crystal; symmetry; case; functional; remark; result
TiGe₃C₄; P3m1; -; DFT (PBEsol); -; "hole effective mass (harmonic mean over directions) 0.520 m_e; Voigt–Reuss–Hill shear modulus 98.41 GPa; Hill Young's modulus E_H 249.3 GPa; C11 357.0 GPa; C12 101.1 GPa"
MgBe₂SeS₂; Cc; -1.2% uniaxial deformation along [001]; r2SCAN meta-GGA; -; atomic volume 17.8 Å³/atom
Pb₇SnTe₈; P4/mmm; -; PET-OMat-S (machine-learned potential); -; "Voigt–Reuss–Hill shear modulus 17.99 GPa; Hill Young's modulus E_H 46.43 GPa; C11 91.25 GPa; C12 9.62 GPa; C13 9.73 GPa; C33 91.44 GPa"
Ta2W2Ru; P-1; -; DFT-LDA; -; calculated energy gap 0.00 eV
Rh₂InSn₃; Fmm2; -; BEEF-vdW; -; "near-Fermi-level density of states (DOS, window half-width ≈ 0.4 eV) 0.483 states/eV per atom; mixing enthalpy with respect to I4/mcm RhSn₂ and I4/mcm RhIn₂ -3.939 meV/atom"
Ru₃Zn₂Si; P2/m; -; r2SCAN+SOC; -; near-Fermi-level density of states (DOS, window half-width ≈ 0.4 eV) 0.898 states/eV per atom
Ba₂ZnAgN; P4/mmm; -; HSE06 hybrid DFT; without LO-TO splitting; ω_max(Γ) 591 cm^-1
distrontium germanide (Sr₂Ge); Fm3̄m; -; AM05; -; E_form -0.56 eV per atom